formula; space group; system; functional; remark; result
β-ZrF4 (-111) facet; -; reaction Zr* + TMEDA(g) → Zr(TMEDA)* (TMEDA = tetramethylethylenediamine) at a top Zr atom (originally bonded to 6 F), A = 1.80 nm² per surface cell; r2SCAN+rVV10; not checked against measurements; reaction energy of the ligand's uptake -1.81 eV
clean silicon (001) surface with a 2×1 reconstruction; -; "reaction SiH4(g) → SiH3* + H* (dissociative adsorption; SiH3 goes to the Ge atom and H to the Si atom) at neighbouring atoms of two dimers in one row (bare Si and bare Ge), lateral cell area of 2.36 nm²"; transition-state theory on RPBE//r2SCAN+rVV10; "r2SCAN+rVV10 missed its lab check on barriers; a state with two lone dangling bonds may have a lower, spin-polarized form"; "log10 of the rate of crossing the barrier in s⁻¹ (from the gas at 1 Torr, per free site, 400 °C) -1.6; log10 of the rate of crossing the barrier in s⁻¹ (from the gas at 1 Torr, per free site, 600 °C) -0.5; log10 of the rate of crossing the barrier in s⁻¹ (from the gas at 1 Torr, per free site, 800 °C) 0.2; log10 of the rate of crossing the barrier in s⁻¹ (from the gas at 1 Torr, per free site, 1000 °C) 0.8"
free-standing HfO2 slab (parent phase: tetragonal P42/nmc, orientation: (110), cation layers: 6); -; indices based on a 3.6 × 3.6 × 5.2 Å unit cell, 2×1 supercell, no adsorbates, symmetry imposed; HSE06 on r2SCAN+rVV10 geometries; not checked against measurements; energy of the crystal that it was cut from relative to the bulk monoclinic (P21/c) phase 154.7 meV per cation
N on O's site in amorphous InGaZnO4 (cooled at 270 K/ps); -; -; HSE06 (relaxed in HSE06); "a learned potential made the glass; not checked against measurements, and a related check on crystals missed"; "standard deviation over sites of the transition level (+1/-1) 0.29 eV; standard deviation over sites of the transition level (+1/0) 0.39 eV; standard deviation over sites of the transition level (0/-1) 0.39 eV; standard deviation over sites of the transition level above valence band (+1/-1) 0.28 eV; standard deviation over sites of the transition level above valence band (+1/0) 0.39 eV; standard deviation over sites of the transition level above valence band (0/-1) 0.38 eV"
Fe-substituted Pbca Hf0.5Zr0.5O2 (antipolar orthorhombic), Fe/(all cations) = 12.5%, compensating O vacancy site fraction = 3.12%; -; no applied stress, one SQS realization with cell contents Hf14Zr14Fe4O62; r2SCAN+rVV10; -; "volume per cation site 32.80 Å³; net spin moment of the cell (from a start with parallel spins) 20 μB"
5-atom palladium cluster on the (0001) surface of cobalt; -; energetically preferred 3D or upright adsorption geometry; RPBE; -; "shortest Pd-Pd distance within the cluster 2.72 Å; shortest distance to a surface Co atom 2.52 Å; net Bader charge on the cluster -0.75 e; net Hirshfeld spin moment on the cluster 1.3 μB; adhesion energy against the free cluster frozen in this shape (positive if bound) 7.19 eV"
rutile TiO2 with 1 Lu for Ti and 1 F for O in 8 formula units; -; lowest arrangement found, stress-free, space group Imm2, the ideal rutile cell's axes a ≤ b; PBEsol on r2SCAN+rVV10 geometries; this method missed its lab check; "optical permittivity along a 6.38; optical permittivity along b 6.38; optical permittivity along c 7.31"
gaseous [Ca(NH2)2]2; -; -; PBE0-D3(BJ); -; "dipole moment 8.36 D; HOMO energy -4.55 eV; computed HOMO-LUMO gap 3.20 eV; zero-point energy 255.4 kJ/mol; standard entropy at 298 K 429 J/(mol K); harmonic wavenumber of the strongest infrared band 561 cm-1"
gaseous CoMe2; -; name: dimethylcobalt; ωB97M-V//ωB97X-D3(BJ); -; change in the anion's energy on relaxing from the neutral's geometry -0.33 eV
hydrogenated amorphous silicon, with 10% H (modelled as H12Si108); -; reaction Si-Si + NH3 → Si-NH2 + H-Si of one molecule with one Si-Si bond, at one 2.33 Å bond picked as typical, with the attacked Si bonded to 4 Si, and the leaving Si to 4 Si at angles of 98°, 99° and 102° to the bond; PBE0-D3(BJ) on r2SCAN+rVV10 geometries; "the same calculation in r2SCAN+rVV10 missed its lab check on reaction energies; a learned potential made the glass; other bonds change too; some cells of the glass have a lower form"; reaction energy (from the free gas and the empty glass, negative if favourable) 1.30 eV
overlayer of I atoms on C49-TiSi2(021) (Si termination, a < c < b); -; lateral cell area: 1.36 nm²; optB88-vdW//rev-vdW-DF2; not checked against measurements; "mean formation energy per adsorbate (6.6 per nm², against I2(g)) -1.42 eV; mean formation energy per adsorbate (7.4 per nm², against I2(g)) -1.34 eV"
the reaction SiCH3* + H* → CH4* + Si* on Ni/Si-terminated NiSi(111); -; -; optB88-vdW//rev-vdW-DF2; not checked against measurements; reaction energy (each species adsorbed separately) 0.63 eV
amorphous In-Ga-Zn oxide (In:Ga:Zn = 2:3:1); -; "Ga atom (neighbours O at 1.92, 1.97, 2.00, 2.00 and 2.05 Å; H at 1.78 Å; nearest metal In at 3.01 Å; 1.78 Å from the defect) at interstitial H (charge -1; as H on metal; nearest metals Ga at 1.8 Å, In at 2.0 Å, Ga at 2.8 Å, Ga at 3.0 Å and Ga at 3.2 Å)"; LAK ΔSCF on r2SCAN geometries; "not checked against measurements; a learned potential made the glass; usually not the lowest form at this charge; without the cell's charged background, about 0.2 eV higher per unit of positive charge"; core-level Ga 2p binding-energy shift (relative to its element's mean in the defect-free film) -0.25 eV
gaseous GaCl(OH)⁺; -; singlet, cation of: chloro(hydroxo)gallium; ωB97X-D3(BJ); -; "Ga-Cl distance 2.017 Å; Ga-O distance 1.698 Å; Cl-Ga-O angle 174 degrees"
amorphous SiO2 with 4.1 OH per nm²; -; "reaction O-[C3H9Si]* + Mo(NMe2)4 → O-Mo(NMe2)3* + [C3H9Si]NMe2 (Mo(NMe2)4 = tetrakis(dimethylamido)molybdenum) at a full inhibitor layer of (dimethylamino)trimethylsilane (bound by SiMe3(NMe2) + H* → SiC3H9* + C2H7N; 2.8 per nm²), 1.45 nm² cell, gas at 10 Pa"; transition-state theory on r2SCAN+rVV10; "not checked against measurements; one patch of a glass that a learned potential made; the slab has a lower form; with estimated vibrations"; "log10 of the prefactor of the reaction from the adsorbed state in s⁻¹ (250 °C) 9.9; log10 of the rate constant of the reaction from the adsorbed state in s⁻¹ (250 °C) -16.9"
amorphous 2:2:1 indium-gallium-zinc oxide; -; "O atom (bonded to 2 In, 1 Ga and 1 Zn; 3.78 Å from the defect) at interstitial H (charge -1; as a hydroxyl; nearest metals Zn at 2.3 Å, Ga at 2.4 Å, Ga at 2.4 Å, In at 2.8 Å and In at 2.9 Å)"; HSE06 on r2SCAN geometries; "such values missed their lab check; a learned potential made the glass; it may ionize in a larger cell; metals trap two of the electrons, and in HSE06 such forms are almost never as stable as charge +1"; quadrupole coupling C_Q of ¹⁷O -2.51 MHz
amorphous In-Ga-Zn oxide (In:Ga:Zn = 2:1:1); -; "In atom (neighbours O at 2.11, 2.13, 2.15, 2.20 and 2.34 Å; nearest metal Ga at 2.96 Å; 2.34 Å from the defect) at an O vacancy (charge +1; the missing O was bonded to 4 In; nearest metals In at 1.9 Å, In at 2.3 Å, In at 2.5 Å, In at 2.7 Å and In at 3.6 Å)"; HSE06 on r2SCAN geometries; "not checked against measurements; a learned potential made the glass; this method's Ga and In couplings were 30 to 70% too small in two measured radicals; the isotropic part lacks core polarization; this form is never the stable one in HSE06"; "isotropic ¹¹⁵In hyperfine coupling 343 MHz; principal ¹¹⁵In hyperfine value (smallest in size) 322 MHz; principal ¹¹⁵In hyperfine value (middle in size) 324 MHz; principal ¹¹⁵In hyperfine value (largest in size) 384 MHz"
wurtzite BN, 180° domain wall, (11-20) wall plane; -; {11-20} inversion domain boundary, biaxially strained by -4% in the plane normal to [0001]; r2SCAN+rVV10; -; "mean bond length of B (inside a domain) 1.524 Å; mean bond length of B (at the wall) 1.514 Å; mean bond length of B (at the moving wall's transition state) 1.511 Å"
otherwise H-covered Si(001)-2×1; -; band of the rock of SiH3 bonded to Ge (2 modes per cell) at the reacting site after the step Si2H6(g) → SiH3* + SiH3* (at neighbouring atoms of two dimers in one row (bare Si and bare Ge)), 2.4 nm² cell; r2SCAN+rVV10; the product may have lower forms; "harmonic wavenumber (intensity-weighted mean) 509 cm-1; harmonic wavenumber with D in place of H 381 cm-1"
an isolated pair of neutral Ti atoms; -; lowest electronic state found, relative to the separate atoms; scalar-relativistic CCSD(T); not checked against measurements; "interaction energy (1.2 Å apart) 24.04 eV; interaction energy (1.3 Å apart) 13.59 eV; interaction energy (1.4 Å apart) 7.108 eV; interaction energy (1.6 Å apart) 0.931 eV; interaction energy (1.8 Å apart) -0.851 eV"
AlO/Mo(321); -; -; r2SCAN+rVV10//rev-vdW-DF2; the same calculation in rev-vdW-DF2 missed its lab check; formation energy (against Al(s), H2O(g) and H2(g)) -3.39 eV
antipolar Pbca ZrO2 (010) slab in vacuum (6 cation layers); -; Miller indices referred to a 10.1 × 5.3 × 5.1 Å cell, under -3% biaxial strain, clean surfaces; PBEsol on r2SCAN+rVV10 geometries; not checked against measurements; "surface energy (mean of both faces, relative to the equally strained crystal) 1.74 J/m2; energy relative to the bulk monoclinic (P21/c) phase without strain 535.3 meV per cation; energy of the equally strained crystal that it was cut from relative to the bulk monoclinic (P21/c) phase without strain 98.5 meV per cation; magnitude of the difference between its faces' vacuum levels 0.00 eV"
WC (tungsten carbide); #187; vacancy-mediated migration of silicon, replacing tungsten, with a tungsten-site vacancy as its partner; optB86b-vdW on r2SCAN geometries; the same calculation in r2SCAN missed its lab check; activation energy of diffusion at a fixed vacancy concentration 2.67 eV
a C dangling bond (backed by three Si) near the interface of SiO2 on 4H-SiC(11-20); -; 0.8 Å into the 4H-SiC from interface 1, total charge 0, reaction: C• + H2 → C-H + H; r2SCAN + transition-state theory with a kT/h prefactor; "one path at one site in one model; the same calculation in HSE06 missed its lab check"; "log10 of the zero-point-corrected forward rate per second (at 125 °C) 10.0; log10 of the zero-point-corrected forward rate per second (at 400 °C) 11.4; log10 of the zero-point-corrected reverse rate per second (at 125 °C) 9.2; log10 of the zero-point-corrected reverse rate per second (at 400 °C) 10.9"
amorphous In-Zn oxide (In:Zn = 1:1); -; O atom (bonded to 3 In and 1 Zn at 1.94 to 2.19 Å), defect-free, quenched sample 3; HSE06 on r2SCAN geometries; "such values missed their lab check; a learned potential made the glass"; quadrupole coupling C_Q of ¹⁷O 2.38 MHz
the reaction CCCC* → CCC* + C* on Al/Sc-terminated Al3Sc(111); -; -; harmonic transition-state theory on rev-vdW-DF2; this method missed its lab check on barriers; "log10 of the forward rate constant in s⁻¹ (200 °C) -1.2; log10 of the forward rate constant in s⁻¹ (300 °C) 1.3; log10 of the forward rate constant in s⁻¹ (400 °C) 3.1"
e + CHF2I → I + CHF2+ + 2e (dissociative ionization, gas phase); -; -; ωB97M-V//ωB97X-D3(BJ); -; thermochemical threshold energy at 0 K 10.78 eV
substitutional Ta (Ru site, 4.2 Å deep) in Ru/Si-terminated RuSi(110) (CsCl prototype); -; -; r2SCAN+rVV10 on rescaled rev-vdW-DF2 geometries; the same calculation in rev-vdW-DF2 missed its lab check on pure metals; substitution energy (Ta taken from solid Ta, Ru returned to solid Ru) 2.31 eV
isolated neutral Tc–Lu atom pair; -; lowest state found, impact parameter b = 0, vs. Ecm; scalar-relativistic MP2; not checked against measurements; "distance of closest approach (at 100 eV) 1.129 Å; distance of closest approach (at 300 eV) 0.923 Å; distance of closest approach (at 1000 eV) 0.701 Å; distance of closest approach (at 3000 eV) 0.519 Å"
NiSi2; -; (132) surface, fluorite structure, unreconstructed, terrace ending in a whole Si-Ni-Si layer, vicinal to (111), third lowest-energy edge termination in PBEsol at midway chemical potentials, whose least coordinated atom is Ni with 4 neighbours, with 1 fewer Si atom per period than the crystal and its terraces would have; PBEsol; not checked against measurements; work function 4.58 eV
the aqueous reaction Si(NH2)3(NHSiF3) + H3PO4 → SiF3(NH2) + Si(NH2)3(OP(O)(OH)2); -; undissociated molecules at 1 mol/L in pure water, no explicit solvent; DLPNO-CCSD(T)/CBS//B3LYP-D4 plus ωB97M-V/SMD solvation; checked against only a few measurements; Gibbs energy of reaction at 25 °C -73.6 kJ/mol
glassy Si4O5N2; -; reaction Si-O + H2O → Si-OH + H-O of one molecule with one Si-O bond, one typical bond, r = 1.62 Å, θ(Si–O–Si) = 128°, nearest neighbors of attacked Si: 4 O, of leaving O: 2 Si; PBE0-D3(BJ) on r2SCAN+rVV10 geometries; "barely checked against measurements; a learned potential made the glass; probably about 0.2 eV too low, to judge by coupled cluster on molecules; the highest of 2 saddles"; "transition-state energy (relative to the free gas and the empty glass) 1.71 eV; activation barrier (from the molecule's lowest state beside the bond) 2.11 eV"